DFT results

[PBE0-D3(BJ) on r²SCAN+rVV10 geometries] amorphous organosilicate dielectric (SiCOH) averaging 0.33 methyl groups per silicon atom (simulated as Si₃₀C₁₀O₅₅H₃₀), reaction Si-O + CH3OH → Si-OCH3 + H-O of one molecule with one Si-O bond, site selected as typical, Si–O distance 1.6 Å, first shell of 4 O for the attacked Si and 2 Si for the leaving O, Si–O–Si = 147° (remark: the glass is a bond-switching model): calculated gap of the cell at Γ (before the molecule comes) = 8.00 eV, calculated gap of the cell at Γ (with the molecule beside it, before it reacts) = 7.15 eV, calculated gap of the cell at Γ (in the product) = 7.68 eV
[PBE0-D3(BJ) on r²SCAN+rVV10 geometries] amorphous Ta₃N₅ network, reaction Ta-N + CH3OH → Ta-OCH3 + H-N of one molecule with one Ta-N bond, attack at Ta 6-fold coordinated by N, leaving N 3-fold coordinated by Ta at 95° and 112° to the reacting bond, one 1.91 Å bond chosen for low product energy (remark: a learned potential made the glass): calculated gap of the cell at Γ (before the molecule comes) = 2.97 eV
[PBE0-D3(BJ) on r²SCAN+rVV10 geometries] amorphous SrTiO₃ network, reaction Ti-O + H2 → Ti-H + H-O of one molecule with one Ti-O bond, at a single typical bond 1.74 Å long, where the attacked titanium has 5 Ti–O bonds and the leaving oxygen has 1 O–Ti and 3 O–Sr bonds, the reacting one at 111°, 127° and 142° to the others (remark: a learned potential made the glass): calculated gap of the cell at Γ (before the molecule comes) = 5.50 eV, calculated gap of the cell at Γ (with the molecule beside it, before it reacts) = 5.44 eV
[PBE0-D3(BJ) on r²SCAN+rVV10 geometries] amorphous BN with sp² bonding, reaction B-N + HCl → B-Cl + H-N of one molecule with one B-N bond, for one representative 1.44 Å B–N bond, attacked B coordinated by 3 N, leaving N by 3 B, at 110° and 119° to the breaking bond (remark: the glass is a bond-switching model): calculated gap of the cell at Γ (before the molecule comes) = 4.03 eV, calculated gap of the cell at Γ (with the molecule beside it, before it reacts) = 4.05 eV, calculated gap of the cell at Γ (in the product) = 4.02 eV
[PBE0-D3(BJ) on r²SCAN+rVV10 geometries] amorphous Na₂Si₂O₅ network, reaction Na-O + HF → Na-F + H-O of one molecule with one Na-O bond, at one 2.39 Å bond picked as typical, with the attacked Na bonded to 4 O, and the leaving O to 1 Si and 5 Na at angles of 80°, 81°, 105°, 117° and 155° to the bond (remark: a learned potential made the glass; the molecule falls apart with no barrier): calculated gap of the cell at Γ (in the product) = 6.09 eV
[PBE0-D3(BJ) on r²SCAN+rVV10 geometries] amorphous ZnSnO3, reaction Sn-O + H2 → Sn-H + H-O of one molecule with one Sn-O bond, at one 1.96 Å bond picked for a low transition state, with the attacked Sn bonded to 5 O, and the leaving O to 2 Zn and 1 Sn at angles of 104° and 124° to the bond (remark: a learned potential made the glass; reducing the cations instead may be far more favourable; the attacked bond doesn't fully break): calculated gap of the cell at Γ (in the product) = 3.27 eV
[PBE0-D3(BJ) on r²SCAN+rVV10 geometries] amorphous InGaZnO4, reaction Ga-O + NH3 → Ga-NH2 + H-O of one molecule with one Ga-O bond, at one 2 Å bond picked for a low transition state, with the attacked Ga bonded to 5 O, and the leaving O to 2 Ga and 2 In at angles of 93°, 100° and 121° to the bond (remark: a learned potential made the glass; the attacked bond doesn't fully break): calculated gap of the cell at Γ (at the transition state) = 3.06 eV, calculated gap of the cell at Γ (in the product) = 3.21 eV
[PBE0-D3(BJ) on r²SCAN+rVV10 geometries] organosilicate glass (SiCOH) with one methyl group to each Si (modelled as Si22C22O33H66), reaction Si-O + CH3OH → Si-OCH3 + H-O of one molecule with one Si-O bond, at one 1.63 Å bond picked as typical, with the attacked Si bonded to 3 O and 1 C, and the leaving O to 2 Si at an angle of 130° to the bond (remark: the glass is a bond-switching model): calculated gap of the cell at Γ (before the molecule comes) = 7.65 eV, calculated gap of the cell at Γ (with the molecule beside it, before it reacts) = 7.29 eV, calculated gap of the cell at Γ (at the transition state) = 7.59 eV, calculated gap of the cell at Γ (in the product) = 7.66 eV